{"formula": "PbLaAuSeTe2", "sg": "No. 63", "xc": "HSE06 hybrid DFT", "computed smallest direct gap [eV]": 1.369}
{"formula": "CdZn7S6Se2", "sg": "No. 156", "xc": "Stillinger-Weber (force field)", "lowest optical phonon at the zone centre (negative if imaginary) [cm⁻¹]": 31.39}
{"formula": "Au4SnSiBi4", "sg": "No. 6", "case": "biaxially strained by +1.5% in the (001) plane", "xc": "DFT (PBEsol)", "lowest optical phonon at the zone centre (negative if imaginary) [cm⁻¹]": 12.00}
{"formula": "CuSnBi", "sg": "No. 186", "xc": "HSE06 hybrid DFT", "formation energy [eV/atom]": 0.11}